Simulation summary

- a-InGaZnO4 cooled at a rate of 270 × 10¹² K/s, O atom (bonded to 2 In, 1 Ga and 1 Zn; 2.53 Å from the defect) at an O vacancy holding two H (charge +2; as one H on metal and a hydroxyl; the missing O was bonded to 2 In and 2 Ga; nearest metals Ga at 1.8 Å, In at 2.0 Å, Ga at 2.4 Å, In at 2.6 Å and In at 3.7 Å): r²SCAN (remark: such values missed their lab check; a learned potential made the glass) electric quadrupole coupling constant C_Q of the O-17 nucleus 4.31 MHz, EFG asymmetry parameter η 0.40